Computed values

F5Fe4O3 in Cmcm, No. 63 | r²SCAN+U | elastic constant (C11): 233 GPa | elastic constant (C12): 39.3 GPa | elastic constant (C13): 108 GPa | elastic constant (C22): 357 GPa | elastic constant (C23): 103 GPa | elastic constant (C33): 247 GPa
Bi2GaIn in I-42d, No. 122 | r²SCAN+rVV10 | calculated band gap with spin-orbit coupling: 0.00 eV
GeMg5Rh6 in Immm, No. 71 | HSE06 | calculated band gap: 0.00 eV
Y2ZnCrO6 in P-1 | r²SCAN+U | mean Bader charge (Y): 2.24 e | mean Bader charge (Zn): 1.38 e | mean Bader charge (Cr): 2.07 e | mean Bader charge (O): -1.32 e